- extra O atom at an interstitial site near the amorphous Al2O3/amorphous In3GaZn2O8 interface, 5.0 Å from interface 2 in a-Al2O3, coordinated by 2 Al and 1 O in the 0 charge state and by 3 Al in the -2 charge state: DFT-HSE06 (remark: one site in one model; its depth differs with its charge; this method missed its lab check) (0/-2) charge transition level above the a-In3GaZn2O8 VBM 1.55 eV, depth of the (0/-2) defect level below the conduction band edge of amorphous In3GaZn2O8 0.71 eV, (0/-2) charge transition level above the a-Al2O3 VBM 1.81 eV, depth of the (0/-2) defect level below the conduction band edge of amorphous Al2O3 3.62 eV
- N substituting for O near the a-HfO2/a-In3GaZn2O8 interface, in the amorphous In3GaZn2O8, 0.5 Å away from interface 1: HISS (remark: one site in one model; includes a wider rearrangement of the stack; the same calculation in HSE06 missed its lab check) (+5/0) charge transition level above the a-In3GaZn2O8 VBM 2.01 eV